Simulation summary

When Ba2YCu3O7 (Pmmm) is measured, the bulk modulus is 125 GPa (adiabatic; optimal oxygen content, O7-δ).
Q: What does r2SCAN+D4 give for orthorhombic yttrium barium copper oxide?
A: The bulk modulus B_0 is 130 GPa.